First-principles data

crystal; symmetry; case; theory; result
MnP-type molybdenum monoarsenide; Pnma, #62; (001)-plane biaxial strain: +1%; GGA-PBEsol; "DOS within ~0.2 eV of EF 0.586 states/eV per atom; energy difference ΔE with respect to the unstrained lattice 2.655 meV per atom; direction-averaged in-plane stress σip (positive for tension) 2.496 GPa"
bromine (Br); Cmce, #64; -; r²SCAN+D3(BJ); mh* (harmonic average over directions) 2.191 m0